First-principles data

## gas-phase dissociation Ru(C6H6)(C4H6) → Ru(C6H6) + 1,3-C4H6, ligand: butadiene
ωB97M-V//ωB97X-D3(BJ) results
remark: not checked against measurements
bond dissociation energy (BDE) at 0 K: 3.36 eV

## the gas-phase dissociation Zn(OMe)2 → Zn(OMe) + OCH3
r2SCAN-D4//ωB97X-D3(BJ) results
remark: not checked against measurements
bond dissociation energy (BDE) at 0 K: 3.29 eV

## dissociation of gaseous WOCl4(C2H4) into WOCl4 and C2H4
ωB97M-V//ωB97X-D3(BJ) results
remark: not checked against measurements
bond dissociation energy (BDE) at 0 K: 0.28 eV

## reaction PdOBr(g) → PdBr(g) + O(g)
r2SCAN-D4//ωB97X-D3(BJ) results
remark: not checked against measurements
bond dissociation energy (BDE) at 0 K: 3.21 eV

## the gas-phase dissociation MoMeF2 → MoMeF + F
CCSD(T)//ωB97X-D3(BJ) results
remark: not checked against measurements
bond dissociation energy (BDE) at 0 K: 5.44 eV

## dissociation of gaseous C2H5F into CH2F and CH3, parent molecule: fluoroethane
r2SCAN-D4//ωB97X-D3(BJ) results
remark: not checked against measurements
bond dissociation energy (BDE) at 0 K: 3.58 eV

## gas-phase dissociation SiMe2(NEt2) → SiMe(NEt2) + CH3
B2GP-PLYP-D3(BJ)//ωB97X-D3(BJ) results
remark: not checked against measurements
bond dissociation energy (BDE) at 0 K: 2.02 eV

## gas-phase dissociation BMe2Cl → BMeCl + CH3
B2GP-PLYP-D3(BJ)//ωB97X-D3(BJ) results
remark: not checked against measurements
bond dissociation energy (BDE) at 0 K: 4.39 eV

## the gas-phase dissociation SiH2Br → SiH2 + Br
PBE0-D3(BJ)//ωB97X-D3(BJ) results
remark: not checked against measurements
bond dissociation energy (BDE) at 0 K: 3.23 eV

## the gas-phase dissociation Mo(CO)2(PMe3) → Mo(CO)(PMe3) + CO
PBE0-D3(BJ)//ωB97X-D3(BJ) results
remark: not checked against measurements
bond dissociation energy (BDE) at 0 K: 2.72 eV

## gas-phase dissociation BEt2 → BEt + C2H5
ωB97M-V//ωB97X-D3(BJ) results
remark: not checked against measurements
bond dissociation energy (BDE) at 0 K: 3.00 eV

## gas-phase dissociation Sn(allyl)Me3 → Sn(allyl)Me2 + CH3
PBE0-D3(BJ)//ωB97X-D3(BJ) results
remark: not checked against measurements
bond dissociation energy (BDE) at 0 K: 2.83 eV

## gas-phase dissociation Rh(acac)(C4H6) → Rh(C4H6) + acac, acac: acetylacetonato, ligand: butadiene
ωB97M-V//ωB97X-D3(BJ) results
remark: not checked against measurements
bond dissociation energy (BDE) at 0 K: 4.23 eV

## the gas-phase dissociation SnH3(OSiMe3) → SnH2(OSiMe3) + H
ωB97M-V//ωB97X-D3(BJ) results
remark: not checked against measurements
bond dissociation energy (BDE) at 0 K: 3.15 eV

## the gas-phase dissociation ReO(NH2) → ReO + NH2
CCSD(T)//ωB97X-D3(BJ) results
remark: not checked against measurements; some of this molecule's thresholds have a large triples correction; a ground state's spin is unsure; lacks the spin-orbit correction
bond dissociation energy (BDE) at 0 K: 4.11 eV

## gas-phase dissociation Ag(dmae) → Ag + dmae, dmae: 2-dimethylaminoethoxo
PBE0-D3(BJ)//ωB97X-D3(BJ) results
remark: not checked against measurements
bond dissociation energy (BDE) at 0 K: 1.89 eV

## gas-phase dissociation RuMeCl3 → RuCl3 + CH3
CCSD(T)//ωB97X-D3(BJ) results
remark: not checked against measurements; some of this molecule's thresholds have a large triples correction; a ground state's spin is unsure
bond dissociation energy (BDE) at 0 K: 2.06 eV

## the gas-phase dissociation SbCl2Br → SbClBr + Cl
B2GP-PLYP-D3(BJ)//ωB97X-D3(BJ) results
remark: not checked against measurements
bond dissociation energy (BDE) at 0 K: 3.28 eV

## gas-phase dissociation SiI(NMe2) → SiI + NMe2
B2GP-PLYP-D3(BJ)//ωB97X-D3(BJ) results
remark: not checked against measurements
bond dissociation energy (BDE) at 0 K: 3.93 eV

## dissociation of gaseous Sc(SH)2 into Sc(SH) and SH
ωB97M-V//ωB97X-D3(BJ) results
remark: not checked against measurements; a ground state's spin is unsure; spin-contaminated
bond dissociation energy (BDE) at 0 K: 3.74 eV

## the gas-phase dissociation CoO(OH)2 → Co(OH)2 + O
ωB97M-V//ωB97X-D3(BJ) results
remark: not checked against measurements; unsure, as CCSD(T) disagrees
bond dissociation energy (BDE) at 0 K: 1.92 eV

## reaction Zr(SiH3)Cl3(g) → Zr(SiH3)Cl2(g) + Cl(g)
r2SCAN-D4//ωB97X-D3(BJ) results
remark: not checked against measurements
bond dissociation energy (BDE) at 0 K: 5.18 eV

## the gas-phase dissociation Ti(NMe2)(OH)2 → Ti(OH)2 + NMe2
PBE0-D3(BJ)//ωB97X-D3(BJ) results
remark: not checked against measurements
bond dissociation energy (BDE) at 0 K: 3.43 eV

## the gas-phase dissociation HC3N → CHCC + N, parent molecule: cyanoacetylene
ωB97M-V//ωB97X-D3(BJ) results
remark: not checked against measurements
bond dissociation energy (BDE) at 0 K: 8.37 eV